DFT results

| Crystal | System | Functional | Remark | Result |
|---|---|---|---|---|
| (111)-oriented β-PbF2 surface | reaction Pb* + 2 F* + 2 H2(g) → Pb vacancy + PbH2(g) + 2 HF(g) at a top Pb atom (originally bonded to 7 F), surface area of 1.35 nm² per cell | RPBE//r²SCAN+rVV10 | r2SCAN+rVV10 missed its lab check on which materials etch; may include a rearrangement of the surface; the vacancy's form may be peculiar to r2SCAN+rVV10 | net reaction energy per atom removed 5.03 eV |
| hydroxylated m-HfO2(-111) (2.3 terminal OH and 2.3 μ-OH per nm²) | band of the bend of OH bonded to two Hf (the highest in wavenumber of 4 such; one mode per cell) at the reacting site after the step O-H* + Si(nPr)Cl3 → O-Si(nPr)Cl2* + HCl, in-plane cell area of 1.3 nm² | DFT-PBEsol | not checked against measurements; the product may have lower forms; rough, from few k-points | IR band intensity per simulation cell (sum over both field directions parallel to the surface) 110 km/mol |
| aqueous-phase scission of the gallium–arsenic bond in Ga(OH)2(H2O)-AsH2 (a molecular model for GaAs) by HF | 4 additional explicit water molecules, 1 M etchant, direct pathway without an adduct, not the lowest path found | ωB97M-V/C-PCM//B3LYP-D4 | this method missed its lab check; the metal has fewer neighbors than in many solids, so may react far more easily than its film; the metal may hold too few waters; ωB97M-V's barriers on metals are below measured ones | Gibbs energy of activation at 25 °C taken as the largest increase from the reactants or any preceding minimum 105.1 kJ mol⁻¹ |
| (101) face of alpha-cristobalite SiO2 with 2.4 O-bound trimethylsilyl groups and 2.4 OH groups per square nanometre | N atom (in a molecule with no bond to the surface; bonded to 3 H; accepting an H bond from O, donating an H bond to O) of intact adsorbed NH3, θ = 0.61 nm⁻² | PBEsol ΔSCF on r²SCAN+rVV10 geometries | its lab check passed, but had no case like this; one of several forms of this termination | N 1s binding energy (referenced to the vacuum level of the adsorbate-free surface, calibrated to one measured line) 404.39 eV |